DFT results

When a surface Ge atom (bonded to 3 Ge, and to F of the adsorbate; 0.5 Å below the adsorbate-free surface's top heavy atom) beside reacted NF3 (split into F2N (on Ge) and F (on Ge)) on bare Ge(100), with buckled dimers (p(2×2)) (coverage 0.78 per nm²) is calculated with HSE06 ΔSCF on r²SCAN+rVV10 geometries (remark: a 3p hole stands in for the 3d one; other products may be lower), the core-level Ge 3d5/2 binding energy (from the vacuum level of the adsorbate-free surface, calibrated to one measured line) is 34.64 eV and the core-level Ge 3d5/2 binding-energy shift (relative to the substrate's own line) is 0.81 eV.
When a Ge atom (in GeH; bonded to H, and to 3 Rh of the surface) of reacted GeH4 (split into GeH (on Rh) and 3 × H (on Rh)) on bare Rh(111) (coverage 1.01 per nm²) is calculated with RPBE ΔSCF on r²SCAN+rVV10 geometries (remark: its lab check passed, but had no case like this; a 3p hole stands in for the 3d one; other products may be lower), the core-level Ge 3d5/2 binding energy (from the Fermi level, calibrated to one measured line) is 29.02 eV.
We ran HSE06 ΔSCF on r²SCAN+rVV10 geometries on a Ge atom (bonded to 2 H, and to O of the surface) of intact adsorbed GeH2 on α-cristobalite SiO2(101) slab with single (Q3) silanols at a coverage of 4.9 nm⁻² (coverage 0.61 per nm²) (remark: its lab check passed, but had no case like this; a 3p hole stands in for the 3d one; at best metastable, as a reacted form is lower) and found that its core-level Ge 3d5/2 binding energy (from the vacuum level of the adsorbate-free surface, calibrated to one measured line) is 35.83 eV.
When a surface Ge atom (bonded to Si and Ge, and to Mo of the adsorbate; 0.5 Å below the adsorbate-free surface's top heavy atom) beside reacted MoO2Cl2 (split into ClMoO2 (on Ge and Si) and Cl (on Si)) on Si0.5Ge0.5(100)-p(2×2) (clean, asymmetric-dimer model) (coverage 0.82 per nm²) is calculated with r²SCAN ΔSCF on r²SCAN+rVV10 geometries (remark: its lab check passed, but had no case like this; one random arrangement of the alloy; a 3p hole stands in for the 3d one; other products may be lower), the core-level Ge 3d5/2 binding energy (from the vacuum level of the adsorbate-free surface, calibrated to one measured line) is 34.39 eV, the core-level Ge 3d5/2 binding-energy shift (relative to the substrate's own line) is 0.48 eV, the initial-state part of the Ge 3d5/2 shift (relative to the substrate's own line) is 0.56 eV and the final-state (screening) part of the Ge 3d5/2 shift (relative to the substrate's own line) is -0.08 eV.
When a Ge atom (in GeH3; bonded to 3 H, and to 3 Mo of the surface) of reacted GeH4 (split into GeH3 (on Mo) and H (on Mo)) on Mo(110), with half a layer of O in threefold hollows (2×1) (coverage 0.89 per nm²) is calculated with RPBE ΔSCF on r²SCAN+rVV10 geometries (remark: its lab check passed, but had no case like this; a 3p hole stands in for the 3d one; other products may be lower), the core-level Ge 3d5/2 binding energy (from the Fermi level, calibrated to one measured line) is 29.28 eV.
When a Ge atom (bonded to 4 F, and to Cu of the surface) of intact adsorbed GeF4 on bare (111)-oriented copper surface (coverage 1.14 per nm²) is calculated with r²SCAN ΔSCF on r²SCAN+rVV10 geometries (remark: its lab check passed, but had no case like this; a 3p hole stands in for the 3d one; at best metastable, as a reacted form is lower), the core-level Ge 3d5/2 binding energy (from the Fermi level, calibrated to one measured line) is 30.04 eV.